[scalar-relativistic r2SCAN] an isolated pair of neutral V and Lu atoms, lowest electronic state found, spin-unrestricted: net number of unpaired spins (0.3 Å apart) = 0.00, net number of unpaired spins (0.35 Å apart) = 0.00, net number of unpaired spins (0.4 Å apart) = 0.00, net number of unpaired spins (0.45 Å apart) = 0.00, net number of unpaired spins (0.5 Å apart) = 0.00, net number of unpaired spins (0.6 Å apart) = 0.00
[scalar-relativistic r2SCAN] free pair of neutral sodium and tungsten atoms, unrestricted formalism, lowest electronic state obtained: net number of unpaired spins (0.6 Å apart) = 3, net number of unpaired spins (0.7 Å apart) = 1, net number of unpaired spins (0.8 Å apart) = 1, net number of unpaired spins (0.9 Å apart) = 1, net number of unpaired spins (1 Å apart) = 1, net number of unpaired spins (1.1 Å apart) = 3
[scalar-relativistic LDA] an isolated pair of neutral C and Ti atoms, lowest electronic state found, spin-unrestricted (remark: unlike r2SCAN's): net number of unpaired spins (0.125 Å apart) = 2, net number of unpaired spins (0.15 Å apart) = 2, net number of unpaired spins (0.2 Å apart) = 2, net number of unpaired spins (0.25 Å apart) = 2, net number of unpaired spins (0.3 Å apart) = 2, net number of unpaired spins (0.35 Å apart) = 2
[scalar-relativistic r2SCAN] free pair of neutral beryllium and lead atoms, unrestricted formalism, lowest electronic state obtained: net number of unpaired spins (1.6 Å apart) = 2, net number of unpaired spins (1.8 Å apart) = 2, net number of unpaired spins (2 Å apart) = 2, net number of unpaired spins (2.2 Å apart) = 2
[scalar-relativistic CCSD(T)] an isolated pair of neutral Rh and Os atoms, lowest electronic state found, spin-unrestricted (remark: unlike r2SCAN's): net number of unpaired spins (1.8 Å apart) = 1
[scalar-relativistic r2SCAN] free pair of neutral sodium and phosphorus atoms, unrestricted formalism, lowest electronic state obtained: net number of unpaired spins (1.1 Å apart) = 0.00, net number of unpaired spins (1.2 Å apart) = 0.00, net number of unpaired spins (1.3 Å apart) = 0.00, net number of unpaired spins (1.4 Å apart) = 0.00, net number of unpaired spins (1.5 Å apart) = 0.00, net number of unpaired spins (1.6 Å apart) = 2
[scalar-relativistic r2SCAN] free pair of neutral selenium and iridium atoms, unrestricted formalism, lowest electronic state obtained: net number of unpaired spins (0.35 Å apart) = 1, net number of unpaired spins (0.4 Å apart) = 1, net number of unpaired spins (0.45 Å apart) = 1, net number of unpaired spins (0.5 Å apart) = 1, net number of unpaired spins (0.6 Å apart) = 1, net number of unpaired spins (0.7 Å apart) = 1
[scalar-relativistic PBE0] an isolated pair of neutral Nb and Cs atoms, lowest electronic state found, spin-unrestricted (remark: unlike r2SCAN's): net number of unpaired spins (2.2 Å apart) = 4